V2MoTe6 (space group C2/m, monoclinic), uniaxial strain ∥ [010]: -0.75% | rVV10 (remark: without LO-TO splitting) | highest Γ-point phonon frequency 301 1/cm
MgPt2In (space group Cmcm) | r²SCAN+D3(BJ)+SOC | atomic volume 16.3 Å³ per atom